DFT results

tetragonal FePt2Zn (P4/mmm), +2.4% biaxial strain in the (001) plane, other dimensions held; SOGGA; theoretical bandgap 0.00 eV
tetragonal ordered NiGe0.5Si0.5 (P4/nmm), +3% biaxial strain in the (001) plane; TASK; DOS near EF (about ±0.2 eV) 0.286 states/eV per atom